Simulation summary

crystal	symmetry	system	functional	remark	result
WMo2S6	P3m1	+2% uniaxial strain along [11-20], other dimensions held	PET-OMAD-S+D3(BJ) (machine-learned potential)	-	energy relative to the unstrained cell 4.884 meV/atom; uniaxial stress, positive in tension 4.786 GPa
ilmenite-type magnesium metasilicate	-	+1.5% biaxial strain in the (0001) plane	rigid-ion Morse (force field)	-	energy relative to the unstrained cell 5.872 meV/atom; mean in-plane stress, positive in tension 6.516 GPa
CrMoSi2	P21	-0.8% biaxial strain in the (100) plane	CHGNet 0.3.0 (machine-learned potential)	-	energy relative to the unstrained cell 0.564 meV/atom; mean in-plane stress, positive in tension -0.848 GPa
N5Nb4Ta	Cm	-1.5% biaxial strain in the (001) plane	PET-MAD-S 1.6 (machine-learned potential)	-	energy relative to the unstrained cell 9.810 meV/atom; mean in-plane stress, positive in tension -9.659 GPa
CaGa2S4 (calcium thiogallate)	Cccm	-1.5% uniaxial strain along [100]	PET-OMAD-S (machine-learned potential)	-	energy relative to the unstrained cell 1.738 meV/atom; uniaxial stress, positive in tension -1.728 GPa
Ir2O8RuTi	Pmmm	+1% biaxial strain in the (001) plane	MACE-MPA-0 (machine-learned potential)	-	energy relative to the unstrained cell 3.381 meV/atom; mean in-plane stress, positive in tension 4.821 GPa
Cu3Ni2	C2/m	+1.5% biaxial strain in the (100) plane, other dimensions held	PBE	-	energy relative to the unstrained cell 6.504 meV/atom; mean in-plane stress, positive in tension 5.452 GPa
AlN3Sc2	P-3m1	+3% uniaxial strain along [1-100]	AM05	-	energy relative to the unstrained cell 10.57 meV/atom; uniaxial stress, positive in tension 10.71 GPa
CoRuSi2V2	R-3m	-1.5% biaxial strain in the (0001) plane, other dimensions held	SevenNet-0 (machine-learned potential)	-	energy relative to the unstrained cell 7.050 meV/atom; mean in-plane stress, positive in tension -5.216 GPa
GePb2Si5	Cm	-2% uniaxial strain along [010]	PET-OMAD-S (machine-learned potential)	-	energy relative to the unstrained cell 2.250 meV/atom; uniaxial stress, positive in tension -1.535 GPa
NaSi2N3	Cmc21	-2.4% uniaxial strain along [010]	PET-OMAD-S (machine-learned potential)	-	energy relative to the unstrained cell 5.241 meV/atom; uniaxial stress, positive in tension -6.592 GPa
Al2SSe	R3m	+1.2% biaxial strain in the (0001) plane	r2SCAN+rVV10	-	energy relative to the unstrained cell 2.699 meV/atom; mean in-plane stress, positive in tension 1.566 GPa
K2SiF6 (potassium hexafluorosilicate)	Fm-3m	+1% biaxial strain in the (111) plane	PET-MAD-S 1.6+D3(BJ) (machine-learned potential)	-	energy relative to the unstrained cell 0.382 meV/atom; mean in-plane stress, positive in tension 0.462 GPa
Ni5S8	C2/m	-2% biaxial strain in the (001) plane	MACE-MPA-0 (machine-learned potential)	-	energy relative to the unstrained cell 5.194 meV/atom; mean in-plane stress, positive in tension -2.678 GPa
Fe5Ni	C2/m	+2.4% uniaxial strain along [010], other dimensions held	PET-OMat-S (machine-learned potential)	-	energy relative to the unstrained cell 3.943 meV/atom; uniaxial stress, positive in tension 4.458 GPa
As	-	sheet, -1% biaxial strain in its plane	PBEsol	doubtful	energy relative to the unstrained cell 2.306 meV/atom
LiNbO2	P63/mmc	+1% biaxial strain in the (0001) plane, other dimensions held	MACE-MPA-0 (machine-learned potential)	-	energy relative to the unstrained cell 2.969 meV/atom; mean in-plane stress, positive in tension 4.625 GPa
hexagonal close-packed lithium	-	+1.8% shear strain between [11-20] and [1-100]	MEAM (force field)	-	energy relative to the unstrained cell 0.094 meV/atom; shear stress 0.079 GPa
HfZrO4 (HZO)	Pc	+1.5% uniaxial strain along [001]	PBEsol	-	energy relative to the unstrained cell 1.427 meV/atom; uniaxial stress, positive in tension 3.049 GPa
GaTe (gallium telluride)	-	freestanding sheet, +1% uniaxial strain in its plane, at right angles to a shortest lattice vector	PBE+D3(BJ)	-	energy relative to the unstrained cell 0.624 meV/atom; uniaxial stress, positive in tension 0.568 N/m
Ga3O6Y	R3	-3% biaxial strain in the (0001) plane, other dimensions held	MACE-MPA-0 (machine-learned potential)	-	energy relative to the unstrained cell 29.20 meV/atom; mean in-plane stress, positive in tension -15.03 GPa
C7Ta4Ti2W	Cm	-2.4% biaxial strain in the (001) plane, other dimensions held	r2SCAN	-	energy relative to the unstrained cell 32.04 meV/atom; mean in-plane stress, positive in tension -20.71 GPa
Al5N6Sc	R3	+3% biaxial strain in the (11-20) plane, other dimensions held	LDA	-	energy relative to the unstrained cell 24.37 meV/atom; mean in-plane stress, positive in tension 11.65 GPa
Pb6SSe2Te3	C2/m	+2.4% biaxial strain in the (001) plane	PET-OMAD-S (machine-learned potential)	-	energy relative to the unstrained cell 4.829 meV/atom; mean in-plane stress, positive in tension 1.041 GPa